TaNbO2N2 (space group #12) by DFT (r2SCAN) -> average volume per atom 14 Å³ per atom
Nb3Te2 (space group I4/mmm), no spin by r2SCAN+rVV10 -> average volume per atom 23 Å³ per atom
La24BiIn7O48 (space group Cm) by HSEsol -> average volume per atom 16 Å³ per atom
zinc-blende BePo (space group #216) by r2SCAN+rVV10 -> average volume per atom 25 Å³ per atom